Task: estimate the rev-vdW-DF2 result for the band of the bend of OH bonded to Ru and Si (one mode per cell) at the reacting site before the step O-Ru(C5H5)* + H2O → O-Ru(OH)* + CpH (earlier: RuCp2 binds at O-H and loses Cp as CpH) on SiO2(101) (α-cristobalite, 4.9 single silanols/nm²) (1.6 nm² cell) (remark: such values missed their lab check in r2SCAN+rVV10).
Answer: harmonic wavenumber 955 cm-1

Task: estimate the r2SCAN meta-GGA result for C incorporated on the O sublattice neighboring Ga incorporated on the Hf sublattice in HfO4Zr (space group Pc) (polar orthorhombic phase, Hf and Zr in alternate (001) planes, charge +1, at a 4-fold site of O, C1 symmetry, local vibrational mode: the 2nd highest of 2, an asymmetric O-C-Zr stretch) (remark: its lab check passed, but had no case like this; may lie within the host's longitudinal optical band).
Answer: harmonic wavenumber 799 cm-1